At the r2SCAN + T-matrix level, the point defect La_B in zincblende BP in F-43m (neutral, La relaxed off-center) (remark: not checked against measurements; rough, as an atom is too loosely held to be harmonic) shows a f_res,min from the phonon scattering phase shifts, sharp or broad resonance of 1.1 THz.
According to HSE06 (partly with r2SCAN force constants) + T-matrix, the point defect La_Si in beta-SiC (neutral charge state with 1 unpaired electron) (remark: not checked against measurements; leaves out scattering by the defect's spin or reorientation; from a small supercell, whose images affect the defect strongly) has a f_res,min from the phonon scattering phase shifts, sharp or broad resonance of 2.4 THz.
According to PBEsol (partly with r2SCAN force constants) + T-matrix, the point defect Li_i in cubic diamond (C) (charge state -1) (remark: not checked against measurements; from a small supercell, whose images affect the defect strongly) has a f_res,min from the phonon scattering phase shifts, sharp or broad resonance of 16 THz.
According to HSE06 (partly with r2SCAN force constants) + T-matrix, the point defect Si_N in BN in F-43m (net charge: +2, number of unpaired electrons: 3) (remark: not checked against measurements; the defect's scattering is probably a little low; a charged defect's resonance can depend on the cell's size; leaves out scattering by the defect's spin or reorientation; from a small supercell, whose images affect the defect strongly) has a f_res,min from the phonon scattering phase shifts, sharp or broad resonance of 9.8 THz.
At the r2SCAN + T-matrix level, the point defect Si_Be in wurtzite BeO (neutral charge state) (remark: not checked against measurements) shows a f_res,min from the phonon scattering phase shifts, sharp or broad resonance of 3.2 THz.
At the HSE06 (partly with r2SCAN force constants) + T-matrix level, the point defect C_i in cubic GaAs (neutral charge state, spin magnetic moment 2 μB) (remark: not checked against measurements; leaves out scattering by the defect's spin or reorientation; from a small supercell, whose images affect the defect strongly; rough, as an atom is too loosely held to be harmonic) shows a f_res,min from the phonon scattering phase shifts, sharp or broad resonance of 0.70 THz.
At the PBEsol (partly with r2SCAN force constants) + T-matrix level, the point defect Nb_Ge in diamond-cubic Ge (charge state +1, Nb relaxed off-center, resembling an interstitial–vacancy pair) (remark: not checked against measurements; rough, as its electronic state depends on the k-points; the host's gap nearly or wholly closes in this functional; rough, as an atom is too loosely held to be harmonic; the force constants are rough; sensitive to a small gap between the defect's levels) shows a f_res,min from the phonon scattering phase shifts, sharp or broad resonance of 0.99 THz.
According to r2SCAN + T-matrix, the point defect Ni_i in w-AlN (net charge: +2, number of unpaired electrons: 2) (remark: not checked against measurements; the defect's scattering is probably a little low; a charged defect's resonance can depend on the cell's size; leaves out scattering by the defect's spin or reorientation) has a f_res,min from the phonon scattering phase shifts, sharp or broad resonance of 5.4 THz.
At the r2SCAN + T-matrix level, the point defect La_In in wurtzite InN (neutral charge state) (remark: not checked against measurements) shows a f_res,min from the phonon scattering phase shifts, sharp or broad resonance of 2.1 THz.
According to r2SCAN + T-matrix, the point defect P_Sn in rutile SnO2 (charge state +1) (remark: not checked against measurements; the defect's scattering is probably a little low; a charged defect's resonance can depend on the cell's size) has a f_res,min from the phonon scattering phase shifts, sharp or broad resonance of 4.6 THz.
According to HSE06 (partly with r2SCAN force constants) + T-matrix, the point defect Sn_Si in zincblende Ge0.5Si0.5 in F-43m (ordered approximant, zero net defect charge) (remark: not checked against measurements; the real, disordered material conducts heat much less well) has a f_res,min from the phonon scattering phase shifts, sharp or broad resonance of 2.3 THz.
At the PBEsol (partly with r2SCAN force constants) + T-matrix level, the point defect B_Al in cubic AlAs (neutral charge state) (remark: not checked against measurements) shows a f_res,min from the phonon scattering phase shifts, sharp or broad resonance of 4.2 THz.